Computed values

transition-state theory on r2SCAN+rVV10 gives the reaction MoOCl4 → MoOCl3* + Cl* on bare amorphous HfO2 substrate (1.19 nm² cell, gas at 10 Pa) (remark: this method missed its lab check on sticking probabilities; an upper limit; no saddle was found; one patch of a glass that a learned potential made; other bonds change too; the adsorbed molecule has a nearly broken bond) a log10 of the net rate per site in s⁻¹, ignoring competing reactions (150 °C) of 4.2, a log10 of the net rate per site in s⁻¹, ignoring competing reactions (250 °C) of 4.2, a log10 of the net rate per site in s⁻¹, ignoring competing reactions (350 °C) of 4.1 and a log10 of the net rate per site in s⁻¹, ignoring competing reactions (450 °C) of 4.1.